First-principles data

Within r2SCAN+rVV10 with HSE06 band edges, the point defect Na(i) in cubic In4AsP3 (space group P-43m, no. 215) (ordered alloy) (remark: a lower state may be missing) is found to have a highest stable charge of 1 e and a lowest stable charge of 0.00 e.
The point defect Mo(In) in monoclinic InAl7N8 (space group Cm, no. 8) (ordered alloy) was studied in hybrid DFT (HSE06), where its highest stable charge equals 3 e and its lowest stable charge equals -1 e.